Relaxed structures from a DFT study of atomic Cl adsorbed on Si-terminated CoSi2(111) precovered with 6.3 I per nm²

They can include metastable forms and reference structures, such as a clean host or a free molecule. Learned potentials proposed many of the starting structures, and made any amorphous part.

A slab (Co36I7Si72), relaxed in rev-vdW-DF2 with the first 54 atoms held:
115
Lattice="11.3475 0 0 -5.6737 9.8272 0 0 0 27.5" pbc="T T F"
Si 0 2.184 6
Si 3.783 2.184 6
Si 7.565 2.184 6
Si -1.891 5.46 6
Si 1.891 5.46 6
Si 5.674 5.46 6
Si -3.782 8.735 6
Si 0 8.735 6
Si 3.783 8.735 6
Co 1.891 1.092 6.772
Co 5.674 1.092 6.772
Co 9.456 1.092 6.772
Co 0 4.368 6.772
Co 3.783 4.368 6.772
Co 7.565 4.368 6.772
Co -1.891 7.643 6.772
Co 1.891 7.643 6.772
Co 5.674 7.643 6.772
Si 0 0 7.544
Si 3.783 0 7.544
Si 7.565 0 7.544
Si -1.891 3.276 7.544
Si 1.891 3.276 7.544
Si 5.674 3.276 7.544
Si -3.783 6.552 7.544
Si 0 6.552 7.544
Si 3.783 6.552 7.544
Si 1.891 1.092 9.088
Si 5.674 1.092 9.088
Si 9.456 1.092 9.088
Si 0 4.368 9.088
Si 3.783 4.368 9.088
Si 7.565 4.368 9.088
Si -1.891 7.643 9.088
Si 1.891 7.643 9.088
Si 5.674 7.643 9.088
Co 0 0 9.861
Co 3.783 0 9.861
Co 7.565 0 9.861
Co -1.891 3.276 9.861
Co 1.891 3.276 9.861
Co 5.674 3.276 9.861
Co -3.783 6.552 9.861
Co 0 6.552 9.861
Co 3.783 6.552 9.861
Si 0 2.184 10.633
Si 3.783 2.184 10.633
Si 7.565 2.184 10.633
Si -1.891 5.46 10.633
Si 1.891 5.46 10.633
Si 5.674 5.46 10.633
Si -3.782 8.735 10.633
Si 0 8.735 10.633
Si 3.783 8.735 10.633
Si 7.552 0.004 12.177
Si 1.882 3.275 12.173
Si 5.671 3.273 12.177
Si 9.441 3.279 12.177
Si -3.784 6.566 12.166
Si -0.016 6.565 12.17
Si 3.787 6.566 12.17
Si -1.894 9.811 12.173
Si 5.662 9.814 12.174
Co -0.012 2.17 12.939
Co 3.775 2.168 12.936
Co 1.888 5.48 12.917
Co 5.686 5.47 12.942
Co 7.555 2.188 12.981
Co -1.908 5.473 12.958
Co -3.787 8.733 12.986
Co -0.005 8.731 12.994
Co 3.769 8.737 12.988
Si 3.78 4.368 13.64
Si 1.88 1.095 13.7
Si 5.662 1.093 13.726
Si 9.442 1.097 13.723
Si -0.005 4.371 13.653
Si 7.562 4.373 13.722
Si -1.899 7.647 13.741
Si 1.881 7.644 13.73
Si 5.662 7.646 13.716
Si -0.002 2.194 15.205
Si 3.74 2.194 15.202
Si -1.89 5.463 15.222
Si 1.885 5.472 15.17
Si 5.677 5.46 15.202
Si 7.541 2.212 15.258
Si -3.788 8.732 15.253
Si -0.002 8.707 15.268
Si 3.762 8.715 15.261
Co 3.766 4.365 15.944
Co 0.002 4.368 15.961
Co 1.839 1.117 16.064
Co 5.617 1.119 16.085
Co 9.405 1.125 16.078
Co 7.539 4.393 16.106
Co 1.858 7.637 16.13
Co -1.921 7.66 16.143
Co 5.623 7.653 16.089
Si 3.74 0.032 16.549
Si 11.315 0.016 16.521
Si 7.533 0.005 16.554
Si -1.835 3.321 16.59
Si 5.578 3.332 16.566
Si 1.87 3.37 16.594
Si -0.006 6.464 16.622
Si 3.768 6.465 16.578
Si 7.536 6.562 16.556
I 6.251 0.774 18.695
I 10.088 0.806 18.673
I 2.498 1.079 18.683
I 8.12 4.034 18.71
I 2.416 7.055 18.724
I -1.334 7.296 18.733
I 6.201 7.259 18.688

A slab (Co36I7Si72), relaxed in rev-vdW-DF2 with the first 54 atoms held:
115
Lattice="11.3475 0 0 -5.6737 9.8272 0 0 0 27.5" pbc="T T F"
Si 0 2.184 6
Si 3.783 2.184 6
Si 7.565 2.184 6
Si -1.891 5.46 6
Si 1.891 5.46 6
Si 5.674 5.46 6
Si -3.782 8.735 6
Si 0 8.735 6
Si 3.783 8.735 6
Co 1.891 1.092 6.772
Co 5.674 1.092 6.772
Co 9.456 1.092 6.772
Co 0 4.368 6.772
Co 3.783 4.368 6.772
Co 7.565 4.368 6.772
Co -1.891 7.643 6.772
Co 1.891 7.643 6.772
Co 5.674 7.643 6.772
Si 0 0 7.544
Si 3.783 0 7.544
Si 7.565 0 7.544
Si -1.891 3.276 7.544
Si 1.891 3.276 7.544
Si 5.674 3.276 7.544
Si -3.783 6.552 7.544
Si 0 6.552 7.544
Si 3.783 6.552 7.544
Si 1.891 1.092 9.088
Si 5.674 1.092 9.088
Si 9.456 1.092 9.088
Si 0 4.368 9.088
Si 3.783 4.368 9.088
Si 7.565 4.368 9.088
Si -1.891 7.643 9.088
Si 1.891 7.643 9.088
Si 5.674 7.643 9.088
Co 0 0 9.861
Co 3.783 0 9.861
Co 7.565 0 9.861
Co -1.891 3.276 9.861
Co 1.891 3.276 9.861
Co 5.674 3.276 9.861
Co -3.783 6.552 9.861
Co 0 6.552 9.861
Co 3.783 6.552 9.861
Si 0 2.184 10.633
Si 3.783 2.184 10.633
Si 7.565 2.184 10.633
Si -1.891 5.46 10.633
Si 1.891 5.46 10.633
Si 5.674 5.46 10.633
Si -3.782 8.735 10.633
Si 0 8.735 10.633
Si 3.783 8.735 10.633
Si 3.783 0.015 12.174
Si 7.56 0.006 12.165
Si 11.334 0.006 12.164
Si 1.903 3.295 12.171
Si 5.646 3.292 12.173
Si 9.451 3.27 12.165
Si 0 6.545 12.176
Si 3.77 6.526 12.172
Si 7.559 6.555 12.173
Co 0.017 2.198 12.943
Co 7.536 2.198 12.94
Co 3.767 8.707 12.934
Co -3.801 8.759 12.946
Co 3.77 2.194 13.003
Co -1.897 5.433 12.958
Co 1.884 5.46 13.014
Co 5.672 5.469 12.99
Co 0.015 8.744 12.952
Si 9.45 1.09 13.608
Si -1.898 7.644 13.61
Si 1.88 1.103 13.734
Si 5.655 1.09 13.718
Si -0.006 4.369 13.735
Si 7.555 4.366 13.723
Si 1.881 7.645 13.735
Si 5.669 7.656 13.705
Si 3.782 4.381 13.759
Si -0.021 2.204 15.203
Si 7.526 2.172 15.191
Si -1.927 5.419 15.231
Si 0.021 8.728 15.224
Si 3.765 8.721 15.188
Si -3.792 8.794 15.208
Si 3.749 2.169 15.282
Si 1.837 5.473 15.292
Si 5.702 5.523 15.264
Co 9.424 1.082 15.882
Co -1.903 7.636 15.872
Co 5.631 1.074 16.107
Co 7.561 4.337 16.13
Co -0.018 4.357 16.139
Co 3.824 4.432 16.134
Co 5.707 7.71 16.08
Co 1.846 1.12 16.164
Co 1.881 7.671 16.16
Si 11.244 0.082 16.54
Si 5.677 3.266 16.504
Si 7.63 0.054 16.595
Si 9.416 3.159 16.596
Si 1.896 3.295 16.609
Si -3.725 6.632 16.584
Si -0.113 6.566 16.592
Si 3.794 6.624 16.573
Si -1.896 9.722 16.595
I 2.347 0.409 18.744
I 6.298 1.294 18.707
I -0.484 3.636 18.733
I 3.378 4.094 18.743
I 7.437 5.095 18.701
I 4.946 7.873 18.681
I 1.077 7.34 18.756

A slab (Co36I7Si72), relaxed in rev-vdW-DF2 with the first 54 atoms held:
115
Lattice="11.3475 0 0 -5.6737 9.8272 0 0 0 27.5" pbc="T T F"
Si 0 2.184 6
Si 3.783 2.184 6
Si 7.565 2.184 6
Si -1.891 5.46 6
Si 1.891 5.46 6
Si 5.674 5.46 6
Si -3.782 8.735 6
Si 0 8.735 6
Si 3.783 8.735 6
Co 1.891 1.092 6.772
Co 5.674 1.092 6.772
Co 9.456 1.092 6.772
Co 0 4.368 6.772
Co 3.783 4.368 6.772
Co 7.565 4.368 6.772
Co -1.891 7.643 6.772
Co 1.891 7.643 6.772
Co 5.674 7.643 6.772
Si 0 0 7.544
Si 3.783 0 7.544
Si 7.565 0 7.544
Si -1.891 3.276 7.544
Si 1.891 3.276 7.544
Si 5.674 3.276 7.544
Si -3.783 6.552 7.544
Si 0 6.552 7.544
Si 3.783 6.552 7.544
Si 1.891 1.092 9.088
Si 5.674 1.092 9.088
Si 9.456 1.092 9.088
Si 0 4.368 9.088
Si 3.783 4.368 9.088
Si 7.565 4.368 9.088
Si -1.891 7.643 9.088
Si 1.891 7.643 9.088
Si 5.674 7.643 9.088
Co 0 0 9.861
Co 3.783 0 9.861
Co 7.565 0 9.861
Co -1.891 3.276 9.861
Co 1.891 3.276 9.861
Co 5.674 3.276 9.861
Co -3.783 6.552 9.861
Co 0 6.552 9.861
Co 3.783 6.552 9.861
Si 0 2.184 10.633
Si 3.783 2.184 10.633
Si 7.565 2.184 10.633
Si -1.891 5.46 10.633
Si 1.891 5.46 10.633
Si 5.674 5.46 10.633
Si -3.782 8.735 10.633
Si 0 8.735 10.633
Si 3.783 8.735 10.633
Si 7.566 0.008 12.182
Si 1.877 3.269 12.168
Si 5.684 3.26 12.176
Si 9.444 3.266 12.18
Si -3.783 6.573 12.162
Si -0.02 6.57 12.169
Si 3.794 6.578 12.167
Si -1.89 9.811 12.171
Si 5.658 9.82 12.174
Co 3.776 2.158 12.933
Co -1.914 5.471 12.946
Co 1.885 5.49 12.895
Co 5.699 5.466 12.93
Co -0.015 2.163 12.964
Co 7.569 2.181 13.017
Co -3.791 8.743 12.982
Co 0.001 8.737 12.994
Co 3.779 8.743 13.017
Si 0 4.373 13.634
Si 3.776 4.374 13.581
Si 1.877 1.099 13.717
Si 5.668 1.101 13.739
Si 7.566 4.366 13.73
Si 5.667 7.636 13.719
Si -1.899 7.653 13.719
Si 1.885 7.652 13.733
Si 9.451 1.091 13.781
Si 1.887 5.495 15.145
Si -0.013 2.228 15.241
Si 3.718 2.198 15.191
Si 5.67 5.428 15.181
Si -1.89 5.483 15.2
Si -3.828 8.763 15.243
Si 7.562 2.203 15.309
Si 0.008 8.72 15.271
Si 3.783 8.707 15.3
Co 3.753 4.368 15.844
Co 0.007 4.401 15.925
Co 1.855 1.119 16.119
Co 5.615 1.137 16.104
Co 7.578 4.384 16.133
Co 1.862 7.631 16.142
Co 5.658 7.576 16.109
Co -1.93 7.68 16.109
Co 9.452 1.076 16.184
Si 3.744 0.025 16.502
Si 7.562 6.545 16.49
Si 5.546 3.337 16.581
Si -1.816 3.371 16.633
Si 1.889 3.417 16.613
Si 3.777 6.423 16.589
Si -0.021 6.474 16.617
Si 1.863 9.817 16.605
Si 5.676 9.816 16.592
I 6.041 0.593 18.71
I 2.244 1.843 18.729
I 6.731 4.398 18.711
I 2.361 6.989 18.737
I -1.629 7.078 18.735
I 5.941 8.271 18.703
I 9.666 1.871 18.767

A slab (Co36I7Si72), relaxed in rev-vdW-DF2 with the first 54 atoms held:
115
Lattice="11.3475 0 0 -5.6737 9.8272 0 0 0 27.5" pbc="T T F"
Si 0 2.184 6
Si 3.783 2.184 6
Si 7.565 2.184 6
Si -1.891 5.46 6
Si 1.891 5.46 6
Si 5.674 5.46 6
Si -3.782 8.735 6
Si 0 8.735 6
Si 3.783 8.735 6
Co 1.891 1.092 6.772
Co 5.674 1.092 6.772
Co 9.456 1.092 6.772
Co 0 4.368 6.772
Co 3.783 4.368 6.772
Co 7.565 4.368 6.772
Co -1.891 7.643 6.772
Co 1.891 7.643 6.772
Co 5.674 7.643 6.772
Si 0 0 7.544
Si 3.783 0 7.544
Si 7.565 0 7.544
Si -1.891 3.276 7.544
Si 1.891 3.276 7.544
Si 5.674 3.276 7.544
Si -3.783 6.552 7.544
Si 0 6.552 7.544
Si 3.783 6.552 7.544
Si 1.891 1.092 9.088
Si 5.674 1.092 9.088
Si 9.456 1.092 9.088
Si 0 4.368 9.088
Si 3.783 4.368 9.088
Si 7.565 4.368 9.088
Si -1.891 7.643 9.088
Si 1.891 7.643 9.088
Si 5.674 7.643 9.088
Co 0 0 9.861
Co 3.783 0 9.861
Co 7.565 0 9.861
Co -1.891 3.276 9.861
Co 1.891 3.276 9.861
Co 5.674 3.276 9.861
Co -3.783 6.552 9.861
Co 0 6.552 9.861
Co 3.783 6.552 9.861
Si 0 2.184 10.633
Si 3.783 2.184 10.633
Si 7.565 2.184 10.633
Si -1.891 5.46 10.633
Si 1.891 5.46 10.633
Si 5.674 5.46 10.633
Si -3.782 8.735 10.633
Si 0 8.735 10.633
Si 3.783 8.735 10.633
Si -0.001 0.011 12.169
Si 3.773 0.005 12.171
Si 7.552 0.011 12.175
Si 1.881 3.271 12.169
Si 5.681 3.288 12.171
Si 9.434 3.288 12.171
Si 7.558 6.539 12.171
Si -0.016 6.557 12.175
Si 3.774 6.557 12.175
Co 3.792 2.196 12.943
Co 1.878 5.447 12.941
Co -3.788 8.721 12.943
Co 3.787 8.753 12.941
Co -0.023 2.197 12.959
Co 7.558 2.187 12.989
Co -1.898 5.464 12.989
Co 5.662 5.466 12.978
Co -0.022 8.748 12.959
Si 1.886 1.095 13.648
Si 1.884 7.647 13.649
Si 5.664 1.098 13.724
Si 9.447 1.1 13.724
Si -0.012 4.372 13.724
Si 3.769 4.373 13.706
Si 7.551 4.375 13.731
Si -1.901 7.648 13.724
Si 5.663 7.652 13.706
Si -0.011 2.19 15.222
Si 3.785 2.191 15.203
Si 1.873 5.442 15.206
Si 5.627 5.486 15.249
Si -3.787 8.73 15.203
Si -0.041 8.759 15.228
Si 3.789 8.761 15.206
Si 7.562 2.162 15.26
Si -1.874 5.473 15.26
Co 1.873 7.654 15.943
Co 1.885 1.096 15.952
Co 5.636 1.111 16.117
Co 9.428 1.105 16.116
Co -0.025 4.386 16.116
Co 3.721 4.393 16.082
Co 7.516 4.396 16.086
Co -1.926 7.667 16.117
Co 5.622 7.684 16.081
Si 5.634 3.296 16.54
Si 7.527 6.576 16.54
Si 0.055 0.047 16.581
Si 3.687 0.055 16.587
Si 1.878 3.205 16.581
Si 9.434 3.288 16.555
Si 0.053 6.6 16.595
Si 3.681 6.61 16.554
Si 1.876 9.757 16.595
I 6.209 0.722 18.716
I 10.025 0.695 18.707
I 4.305 4.009 18.687
I 8.147 4.032 18.685
I 0.628 4.073 18.708
I -1.303 7.364 18.716
I 6.246 7.371 18.687

A slab (ClCo36I7Si72), relaxed in rev-vdW-DF2 with the first 54 atoms held:
116
Lattice="11.3475 0 0 -5.6737 9.8272 0 0 0 27.5" pbc="T T F"
Si 0 2.184 6
Si 3.783 2.184 6
Si 7.565 2.184 6
Si -1.891 5.46 6
Si 1.891 5.46 6
Si 5.674 5.46 6
Si -3.782 8.735 6
Si 0 8.735 6
Si 3.783 8.735 6
Co 1.891 1.092 6.772
Co 5.674 1.092 6.772
Co 9.456 1.092 6.772
Co 0 4.368 6.772
Co 3.783 4.368 6.772
Co 7.565 4.368 6.772
Co -1.891 7.643 6.772
Co 1.891 7.643 6.772
Co 5.674 7.643 6.772
Si 0 0 7.544
Si 3.783 0 7.544
Si 7.565 0 7.544
Si -1.891 3.276 7.544
Si 1.891 3.276 7.544
Si 5.674 3.276 7.544
Si -3.783 6.552 7.544
Si 0 6.552 7.544
Si 3.783 6.552 7.544
Si 1.891 1.092 9.088
Si 5.674 1.092 9.088
Si 9.456 1.092 9.088
Si 0 4.368 9.088
Si 3.783 4.368 9.088
Si 7.565 4.368 9.088
Si -1.891 7.643 9.088
Si 1.891 7.643 9.088
Si 5.674 7.643 9.088
Co 0 0 9.861
Co 3.783 0 9.861
Co 7.565 0 9.861
Co -1.891 3.276 9.861
Co 1.891 3.276 9.861
Co 5.674 3.276 9.861
Co -3.783 6.552 9.861
Co 0 6.552 9.861
Co 3.783 6.552 9.861
Si 0 2.184 10.633
Si 3.783 2.184 10.633
Si 7.565 2.184 10.633
Si -1.891 5.46 10.633
Si 1.891 5.46 10.633
Si 5.674 5.46 10.633
Si -3.782 8.735 10.633
Si 0 8.735 10.633
Si 3.783 8.735 10.633
Si 3.772 0.006 12.171
Si 7.547 0.012 12.172
Si 1.885 3.279 12.171
Si 5.664 3.282 12.171
Si 9.432 3.283 12.17
Si -0.019 6.565 12.171
Si 3.786 6.566 12.168
Si 7.544 6.561 12.166
Si 5.663 9.818 12.167
Co -0.017 2.174 12.928
Co 1.892 5.476 12.931
Co 3.773 2.19 12.966
Co 7.551 2.193 12.984
Co -1.921 5.472 12.954
Co 5.668 5.464 12.981
Co -3.791 8.737 12.975
Co -0.013 8.742 12.978
Co 3.769 8.745 12.979
Si -0.01 4.374 13.63
Si 1.878 1.099 13.692
Si 5.657 1.1 13.723
Si 9.44 1.101 13.707
Si 3.771 4.376 13.699
Si 7.551 4.374 13.731
Si -1.903 7.649 13.72
Si 1.877 7.651 13.704
Si 5.661 7.651 13.713
Si -0.019 2.188 15.18
Si 3.743 2.203 15.234
Si -1.911 5.466 15.212
Si 1.881 5.47 15.188
Si 5.672 5.46 15.246
Si -3.775 8.738 15.235
Si -0.006 8.72 15.244
Si 3.769 8.745 15.241
Si 7.568 2.202 15.253
Co -0.02 4.378 15.928
Co 1.839 1.13 16.039
Co 5.622 1.118 16.077
Co 9.42 1.129 16.086
Co 3.731 4.398 16.059
Co 7.529 4.385 16.13
Co -1.919 7.654 16.102
Co 1.847 7.662 16.076
Co 5.639 7.67 16.078
Si 7.543 0.019 16.541
Si 11.325 0.025 16.506
Si 3.756 6.564 16.525
Si 3.751 0.015 16.555
Si -1.837 3.325 16.584
Si 1.781 3.336 16.552
Si 5.627 3.293 16.554
Si -0.009 6.481 16.574
Si 7.543 6.566 16.564
Cl 2.633 0.624 18.326
I 6.288 0.732 18.686
I 10.256 0.898 18.681
I 4.195 3.901 18.694
I 8.186 4.026 18.718
I 2.464 7.227 18.672
I -1.28 7.257 18.703
I 6.272 7.314 18.698

A slab (ClCo36I7Si72), relaxed in rev-vdW-DF2 with the first 54 atoms held:
116
Lattice="11.3475 0 0 -5.6737 9.8272 0 0 0 27.5" pbc="T T F"
Si 0 2.184 6
Si 3.783 2.184 6
Si 7.565 2.184 6
Si -1.891 5.46 6
Si 1.891 5.46 6
Si 5.674 5.46 6
Si -3.782 8.735 6
Si 0 8.735 6
Si 3.783 8.735 6
Co 1.891 1.092 6.772
Co 5.674 1.092 6.772
Co 9.456 1.092 6.772
Co 0 4.368 6.772
Co 3.783 4.368 6.772
Co 7.565 4.368 6.772
Co -1.891 7.643 6.772
Co 1.891 7.643 6.772
Co 5.674 7.643 6.772
Si 0 0 7.544
Si 3.783 0 7.544
Si 7.565 0 7.544
Si -1.891 3.276 7.544
Si 1.891 3.276 7.544
Si 5.674 3.276 7.544
Si -3.783 6.552 7.544
Si 0 6.552 7.544
Si 3.783 6.552 7.544
Si 1.891 1.092 9.088
Si 5.674 1.092 9.088
Si 9.456 1.092 9.088
Si 0 4.368 9.088
Si 3.783 4.368 9.088
Si 7.565 4.368 9.088
Si -1.891 7.643 9.088
Si 1.891 7.643 9.088
Si 5.674 7.643 9.088
Co 0 0 9.861
Co 3.783 0 9.861
Co 7.565 0 9.861
Co -1.891 3.276 9.861
Co 1.891 3.276 9.861
Co 5.674 3.276 9.861
Co -3.783 6.552 9.861
Co 0 6.552 9.861
Co 3.783 6.552 9.861
Si 0 2.184 10.633
Si 3.783 2.184 10.633
Si 7.565 2.184 10.633
Si -1.891 5.46 10.633
Si 1.891 5.46 10.633
Si 5.674 5.46 10.633
Si -3.782 8.735 10.633
Si 0 8.735 10.633
Si 3.783 8.735 10.633
Si 3.786 0.014 12.167
Si 7.546 0.011 12.168
Si 11.332 0.012 12.17
Si 1.875 3.285 12.171
Si 5.664 3.266 12.167
Si 9.444 3.283 12.172
Si -0.012 6.559 12.172
Si 3.765 6.559 12.17
Si 7.555 6.558 12.171
Co 5.66 5.447 12.935
Co -3.779 8.754 12.935
Co -0.014 2.187 12.973
Co 3.771 2.191 12.976
Co 7.557 2.187 12.981
Co -1.909 5.47 12.967
Co 1.881 5.47 12.973
Co -0.006 8.74 12.981
Co 3.76 8.748 12.951
Si 5.667 7.647 13.636
Si 1.878 1.102 13.707
Si 5.662 1.099 13.717
Si 9.445 1.096 13.722
Si -0.018 4.378 13.699
Si 3.768 4.374 13.707
Si 7.551 4.372 13.705
Si -1.902 7.654 13.705
Si 1.883 7.651 13.722
Si -0.006 2.17 15.24
Si 3.773 2.189 15.239
Si 7.566 2.182 15.244
Si -1.94 5.488 15.234
Si 1.9 5.472 15.24
Si 5.66 5.457 15.192
Si -3.787 8.749 15.192
Si 0.003 8.736 15.244
Si 3.775 8.74 15.212
Co 5.664 7.649 15.935
Co -0.056 4.4 16.018
Co 1.845 1.116 16.079
Co 5.639 1.112 16.09
Co 9.434 1.099 16.105
Co 3.739 4.396 16.079
Co 7.512 4.397 16.079
Co -1.943 7.675 16.079
Co 1.874 7.66 16.105
Si 3.749 0.017 16.536
Si 1.856 3.296 16.546
Si 5.643 3.296 16.536
Si 9.429 3.295 16.524
Si -0.03 6.566 16.524
Si 7.552 0.008 16.565
Si 3.844 6.595 16.58
Si 7.462 6.611 16.568
Si 5.667 9.753 16.58
Cl 0.76 3.929 18.323
I 2.443 0.671 18.681
I 6.269 0.748 18.694
I 10.1 0.738 18.713
I 4.423 4.1 18.68
I 8.21 4.059 18.686
I -1.301 7.239 18.686
I 2.521 7.263 18.713

A slab (ClCo36I7Si72), relaxed in rev-vdW-DF2 with the first 54 atoms held:
116
Lattice="11.3475 0 0 -5.6737 9.8272 0 0 0 27.5" pbc="T T F"
Si 0 2.184 6
Si 3.783 2.184 6
Si 7.565 2.184 6
Si -1.891 5.46 6
Si 1.891 5.46 6
Si 5.674 5.46 6
Si -3.782 8.735 6
Si 0 8.735 6
Si 3.783 8.735 6
Co 1.891 1.092 6.772
Co 5.674 1.092 6.772
Co 9.456 1.092 6.772
Co 0 4.368 6.772
Co 3.783 4.368 6.772
Co 7.565 4.368 6.772
Co -1.891 7.643 6.772
Co 1.891 7.643 6.772
Co 5.674 7.643 6.772
Si 0 0 7.544
Si 3.783 0 7.544
Si 7.565 0 7.544
Si -1.891 3.276 7.544
Si 1.891 3.276 7.544
Si 5.674 3.276 7.544
Si -3.783 6.552 7.544
Si 0 6.552 7.544
Si 3.783 6.552 7.544
Si 1.891 1.092 9.088
Si 5.674 1.092 9.088
Si 9.456 1.092 9.088
Si 0 4.368 9.088
Si 3.783 4.368 9.088
Si 7.565 4.368 9.088
Si -1.891 7.643 9.088
Si 1.891 7.643 9.088
Si 5.674 7.643 9.088
Co 0 0 9.861
Co 3.783 0 9.861
Co 7.565 0 9.861
Co -1.891 3.276 9.861
Co 1.891 3.276 9.861
Co 5.674 3.276 9.861
Co -3.783 6.552 9.861
Co 0 6.552 9.861
Co 3.783 6.552 9.861
Si 0 2.184 10.633
Si 3.783 2.184 10.633
Si 7.565 2.184 10.633
Si -1.891 5.46 10.633
Si 1.891 5.46 10.633
Si 5.674 5.46 10.633
Si -3.782 8.735 10.633
Si 0 8.735 10.633
Si 3.783 8.735 10.633
Si 1.899 3.29 12.172
Si 5.665 3.298 12.166
Si 9.445 3.29 12.167
Si 3.775 6.539 12.174
Si 7.563 6.537 12.176
Si -0.006 6.554 12.181
Si -1.893 9.822 12.18
Si 1.88 9.82 12.173
Si 5.673 9.82 12.171
Co 0.006 2.2 12.922
Co 3.792 2.193 12.943
Co 7.537 2.196 12.938
Co -3.786 8.714 12.947
Co -1.893 5.457 12.987
Co 1.886 5.46 12.984
Co 5.669 5.468 12.992
Co -0.006 8.737 12.981
Co 3.781 8.712 12.951
Si 9.45 1.096 13.588
Si 1.887 1.087 13.652
Si 5.663 1.094 13.719
Si -0.003 4.367 13.726
Si 3.776 4.37 13.723
Si 7.557 4.371 13.722
Si -1.899 7.644 13.73
Si 1.885 7.645 13.728
Si 5.669 7.654 13.736
Si -0.004 2.171 15.194
Si 3.775 2.18 15.207
Si 7.539 2.19 15.197
Si -3.826 8.747 15.229
Si 3.811 8.747 15.234
Si -1.885 5.434 15.258
Si 1.886 5.441 15.257
Si 5.671 5.47 15.261
Si -0.022 8.761 15.258
Co 9.426 1.106 15.839
Co 1.86 1.085 15.95
Co 5.633 1.113 16.107
Co -0.022 4.372 16.101
Co 3.744 4.382 16.096
Co 7.537 4.366 16.101
Co -1.938 7.665 16.081
Co 1.853 7.669 16.074
Co 5.638 7.701 16.127
Si 7.62 0.049 16.55
Si 7.541 6.555 16.543
Si 3.673 0.058 16.587
Si 1.877 3.189 16.596
Si 9.457 3.189 16.553
Si 5.649 3.283 16.552
Si -0.021 6.564 16.55
Si 3.762 6.573 16.552
Si -0.067 0.142 16.774
I 6.258 0.747 18.687
I 4.305 3.921 18.69
I 8.184 3.933 18.684
I 0.58 3.971 18.703
I -1.307 7.346 18.688
I 6.346 7.278 18.681
I 2.559 7.39 18.688
Cl 10.853 0.571 18.838

A slab (ClCo36I7Si72), relaxed in rev-vdW-DF2 with the first 54 atoms held:
116
Lattice="11.3475 0 0 -5.6737 9.8272 0 0 0 27.5" pbc="T T F"
Si 0 2.184 6
Si 3.783 2.184 6
Si 7.565 2.184 6
Si -1.891 5.46 6
Si 1.891 5.46 6
Si 5.674 5.46 6
Si -3.782 8.735 6
Si 0 8.735 6
Si 3.783 8.735 6
Co 1.891 1.092 6.772
Co 5.674 1.092 6.772
Co 9.456 1.092 6.772
Co 0 4.368 6.772
Co 3.783 4.368 6.772
Co 7.565 4.368 6.772
Co -1.891 7.643 6.772
Co 1.891 7.643 6.772
Co 5.674 7.643 6.772
Si 0 0 7.544
Si 3.783 0 7.544
Si 7.565 0 7.544
Si -1.891 3.276 7.544
Si 1.891 3.276 7.544
Si 5.674 3.276 7.544
Si -3.783 6.552 7.544
Si 0 6.552 7.544
Si 3.783 6.552 7.544
Si 1.891 1.092 9.088
Si 5.674 1.092 9.088
Si 9.456 1.092 9.088
Si 0 4.368 9.088
Si 3.783 4.368 9.088
Si 7.565 4.368 9.088
Si -1.891 7.643 9.088
Si 1.891 7.643 9.088
Si 5.674 7.643 9.088
Co 0 0 9.861
Co 3.783 0 9.861
Co 7.565 0 9.861
Co -1.891 3.276 9.861
Co 1.891 3.276 9.861
Co 5.674 3.276 9.861
Co -3.783 6.552 9.861
Co 0 6.552 9.861
Co 3.783 6.552 9.861
Si 0 2.184 10.633
Si 3.783 2.184 10.633
Si 7.565 2.184 10.633
Si -1.891 5.46 10.633
Si 1.891 5.46 10.633
Si 5.674 5.46 10.633
Si -3.782 8.735 10.633
Si 0 8.735 10.633
Si 3.783 8.735 10.633
Si 7.559 0.004 12.181
Si 1.887 3.271 12.173
Si 5.672 3.271 12.18
Si 9.444 3.27 12.175
Si -3.786 6.568 12.165
Si -0.009 6.561 12.17
Si 3.792 6.564 12.173
Si -1.892 9.815 12.175
Si 5.666 9.815 12.174
Co -0.006 2.162 12.947
Co 3.779 2.167 12.945
Co -1.914 5.468 12.941
Co 1.898 5.475 12.926
Co 5.689 5.467 12.943
Co 7.558 2.186 12.982
Co -3.785 8.738 12.98
Co -0.001 8.733 12.982
Co 3.777 8.737 12.982
Si -0.003 4.37 13.615
Si 1.885 1.1 13.721
Si 5.662 1.092 13.729
Si 9.447 1.095 13.732
Si 3.782 4.363 13.653
Si 7.56 4.369 13.725
Si -1.896 7.642 13.719
Si 1.888 7.643 13.727
Si 5.668 7.645 13.717
Si 0.022 2.198 15.227
Si 3.728 2.201 15.23
Si -1.901 5.456 15.204
Si 1.89 5.45 15.201
Si 5.673 5.459 15.207
Si -3.78 8.736 15.243
Si 7.54 2.21 15.261
Si 0.01 8.706 15.251
Si 3.77 8.718 15.255
Co -0.012 4.375 15.882
Co 3.761 4.368 15.951
Co 1.843 1.135 16.081
Co 5.61 1.114 16.073
Co 9.403 1.12 16.084
Co 7.532 4.388 16.115
Co -1.914 7.637 16.092
Co 1.865 7.658 16.106
Co 5.638 7.657 16.086
Si 11.317 0.02 16.522
Si -1.919 9.822 16.529
Si 7.527 0.025 16.564
Si -1.828 3.325 16.575
Si 5.573 3.334 16.578
Si 0.004 6.463 16.58
Si 3.771 6.474 16.595
Si 7.544 6.558 16.551
Si 1.839 3.396 16.778
Cl 2.635 0.581 18.282
I 6.188 0.845 18.694
I 10.189 0.854 18.673
I 8.16 4.036 18.702
I 6.231 7.247 18.686
I -1.283 7.26 18.691
I 2.478 7.309 18.689
I 1.615 3.667 19.329
